V_N at a (101̄0) 180° domain wall in wurtzite GaN, IDB*-type inversion domain wall (zigzag), defect in the +1 charge state, areal defect density 1/99 Å⁻² by r2SCAN on r2SCAN+rVV10 geometries (remark: not checked against measurements; uncorrected for its images' field, which can attract the wall) => defect–domain-wall binding energy (positive = attractive) 0.255 eV, absolute value of the defect energy difference between the two domains 0.000 eV
Si-doped 180° (110) domain wall (Si on the Hf site) in the polar orthorhombic Pca2_1 phase of HfO₂, with the tetragonal pattern reversed and the polar layers in register, charge 0, defect at (0, 0, 0) of the non-polar parent's cell, one defect per 73 Å² of wall by r2SCAN+rVV10 (remark: not checked against measurements; the wall is held partway through a step, so it depends on the defects' spacing) => defect–domain-wall binding energy (positive = attractive) 0.409 eV
Mg-doped 180° (010) domain wall (Mg on the Hf site) in the polar orthorhombic Pca2_1 phase of Hf₀.₅Zr₀.₅O₂, Pbca-like wall with tetragonal mode reversed and polar layers in registry, layered cation order along c, q = -2, defect at (0, 0, 0) in the nonpolar parent cell, one defect per 53 Å² of wall by r2SCAN on r2SCAN+rVV10 geometries (remark: not checked against measurements; uncorrected for its images' field, which can attract the wall) => defect–domain-wall binding energy (positive = attractive) 0.040 eV, absolute value of the defect energy difference between the two domains 0.001 eV
H-doped 180° (010) domain wall (H on the O site) in the polar orthorhombic Pca2_1 phase of HfO₂, Pbca-type wall with reversed tetragonal displacements and in-register polar layers, defect of charge +1 at fractional coordinates (0.25, 0.25, 0.25) of the nonpolar parent, 4-fold oxygen site, wall area per defect 53 Å² by HSE06 on r2SCAN+rVV10 geometries (remark: not checked against measurements; uncorrected for its images' field, which can attract the wall) => defect–domain-wall binding energy (positive = attractive) -0.002 eV, absolute value of the defect energy difference between the two domains 0.000 eV
V_O at the 180° (010) DW in polar o-phase HfO₂ (Pca2_1), Pbca-type wall with reversed tetragonal displacements and in-register polar layers, defect of charge 0 at fractional coordinates (0.25, 0.75, 0.25) of the nonpolar parent, 3-fold oxygen site, wall area per defect 106 Å² by r2SCAN+rVV10 (remark: not checked against measurements) => defect–domain-wall binding energy (positive = attractive) 0.012 eV, absolute value of the defect energy difference between the two domains 0.000 eV
Sc in place of Al at the 180° domain wall on (10-10) in wurtzite AlN, the zigzag inversion boundary IDB*, at +4% biaxial strain across the polar axis, charge 0, one defect per 94 Å² of wall by r2SCAN on r2SCAN+rVV10 geometries (remark: not checked against measurements) => defect–domain-wall binding energy (positive = attractive) 0.159 eV, absolute value of the defect energy difference between the two domains 0.000 eV
Gd-doped 180° (010) domain wall (Gd on the Hf site) in the polar orthorhombic Pca2_1 phase of HfO₂, defect of charge -1 at (0, 0, 0) in paraelectric parent coordinates, one per 53 Å² of Pbca-like wall, tetragonal pattern inverted, polar layers unshifted by HSE06 on r2SCAN+rVV10 geometries (remark: not checked against measurements; uncorrected for its images' field, which can attract the wall) => defect–domain-wall binding energy (positive = attractive) 0.053 eV, absolute value of the defect energy difference between the two domains 0.000 eV
Nb substituting for Li at a (112̄0)-oriented 180° domain wall in R3c LiNbO₃, Y-type wall, q = +4, defect at (0.25, 0.25, 0.25) in the rhombohedral cell of the paraelectric parent, 82 Å² of wall per defect by r2SCAN on r2SCAN+rVV10 geometries (remark: not checked against measurements; a deeper place may be missing; uncorrected for its images' field, which can attract the wall) => defect–domain-wall binding energy (positive = attractive) 0.080 eV